Q: What does HISS give for near-interface oxygen vacancy in a-Al<sub>2</sub>O<sub>3</sub>/a-SiO<sub>2</sub> (distance to interface 2 = 3.2 Å, in a-Al<sub>2</sub>O<sub>3</sub>, Al coordination number 3) (remark: one site in one model; not converged with the cell's size; an unsure charge correction; a lower structure may be missing; the same calculation in HSE06 missed its lab check)?
A: The Fermi level above the amorphous Al<sub>2</sub>O<sub>3</sub> VBM at which charge states +2 and 0 have equal formation energy is 4.36 eV.